Calculated properties

rhombohedral Rh₂O₃ (rhodium(III) oxide) (R-3c, rhombohedral) by HSE06 => calculated E_g^dir 2.71 eV [lab value: Rh2O3 (III, Pbca): band gap = 1.2 eV]
scheelite-type potassium perrhenate, temperature: 300 by r²SCAN => lattice contribution to the thermal conductivity at 300 K, maximized over direction (Boltzmann equation, r2SCAN functional) 0.98 W/(m K), minimum principal component of κ_ph(300 K) from the BTE at the r²SCAN level 0.93 W/(m K), κ_L,max/κ_L,min at 300 K (r2SCAN, BTE) 1.05, Tr(κ_L)/3 of the isotopically pure material at 300 K (BTE, r2SCAN functional) 0.95 W/(m K), mean relative phonon linewidth at 300 K (BTE, r2SCAN) 5.6 %, coherence fraction κ_C/(κ_P + κ_C) at 300 K from r2SCAN BTE calculations 21 %
CaIrO3-type calcium titanate, spin-paired calculation by r²SCAN => calculated bandgap 2.4 eV [lab value: CaTiO3 (Pnma): band gap = 3.49 eV]
Ba3BeO3Te (P63/mmc) by HSE06 => calculated E_g^dir 4.02 eV
tetragonal Ti₃Pd₅ (P4/mmm, tetragonal) by r²SCAN => density 9.13 g/cm³, energy above the convex hull of competing phases -1 meV/atom, cohesive energy (E_coh) 4.95 eV/atom, total DOS at the Fermi energy 0.57 per eV per atom
cubic Ir₃PtBe₄ (Im-3m, cubic) by time-dependent r2SCAN => main EELS peak energy (TDDFT) 26.8 eV
BaTe3 (P-421m) by PBEsol, harmonic => PBEsol frequency of the lowest zone-center optical mode (imaginary given as negative) 23 1/cm, highest Γ-point phonon frequency without LO-TO splitting (PBEsol) 149 1/cm, PBEsol-calculated frequency of the lowest-lying cell-doubling phonon (negative for an unstable mode) 24 1/cm, PBEsol frequency of the most unstable phonon mode (negative, or 0 if no mode is unstable) 0 1/cm, maximum phonon frequency (PBEsol) 151 1/cm, centroid of the PBEsol phonon density of states 84 1/cm
triclinic NbSeS₃ (P1, triclinic) by GLLB-SC => electronic band gap (DFT, GLLB-SC) 0.70 eV
monoclinic BaSnS₂ (P2₁/c, monoclinic) by r2SCAN+rVV10 => density 4.74 g/cm³, energy above the convex hull of competing phases 37 meV/atom, cohesive energy (E_coh) 4.45 eV/atom [lab value: density = 4.65 g/cm³ (monoclinic, calculated from X-ray cell)]
rhombohedral NiCo₂TeO₆ (R-3, rhombohedral) by r2SCAN+U => density 6.08 g/cm³, energy above the convex hull of competing phases 42 meV/atom
cubic ScVO₄ (scandium vanadate) (P-43m, cubic) by r2SCAN, of the electrons alone, at long wavelengths => refr. index 2.113, birefringence 0.000
LiIn2 (Cmcm) by phonons alone in PBEsol, at 300 K => electron λ_mfp(300 K) 8.1 nm
Ru3Os9B14H2 (P3m1) by r²SCAN => calculated bandgap 0.0 eV
trigonal Ni₂HfS₂ (P-3m1, trigonal) by r²SCAN => density 8.53 g/cm³, energy above the convex hull of competing phases 214 meV/atom, cohesive energy (E_coh) 5.18 eV/atom, total DOS at the Fermi energy 0.09 per eV per atom
tetragonal PbIn₂Te₄ (I-4, tetragonal) by PBE with spin-orbit coupling => bandgap with SOC (GGA-PBE) 0.81 eV
Ar3Hg (P63/mmc) by r2SCAN+D3 => formation energy per atom 0.1 eV/atom
orthorhombic ScOBr (scandium oxybromide) (Pmmn, orthorhombic) by r2SCAN+rVV10 with independent particles and HSE06's gap, where absorption reaches 1 per μm (remark: by direct transitions alone, 0.30 eV above the indirect gap) => photon energy at which the absorption coefficient reaches 1 μm⁻¹ 5.11 eV
cubic LiRhPdGe (F-43m, cubic) by r²SCAN => ρ(300 K) 9 μΩ cm
monoclinic NaN₃ (sodium azide) (C2/m, monoclinic) by r²SCAN => density 1.93 g/cm³, energy above the convex hull of competing phases -20 meV/atom, cohesive energy (E_coh) 3.99 eV/atom [lab value: NaN3 (F5_1, trigonal, R-3m): density = 1.846 g/cm³]
orthorhombic LaBiO₂Se (Cmcm, orthorhombic) by r2SCAN+rVV10 (remark: without LO-TO splitting) => maximum zone-center phonon frequency (no LO-TO splitting) 517 1/cm
Y7In3C2 (Cmmm) by r²SCAN => mean absorption cross section per unit volume of a small sphere in water at wavelengths from 700 to 1350 nm 4.1 μm² per μm³, mean absorption cross section per unit volume of a small sphere in water at wavelengths from 400 to 700 nm 13.7 μm² per μm³
monoclinic Na₂TaSbO₆ (P2₁/m, monoclinic) by r²SCAN => static ε_r 29
orthorhombic PtAlSi (Pnma, orthorhombic) by r²SCAN => spectral width of the hyperbolic region 0.00 eV, chroma 0.00, CIE L* 73, a* (redness/greenness) 0.00, b* value 0.00, minimum plasma frequency over polarization directions 5.40 eV
monoclinic TiPN₃ (Cc, monoclinic) by r²SCAN => density 3.03 g/cm³, cohesive energy (E_coh) 5.52 eV/atom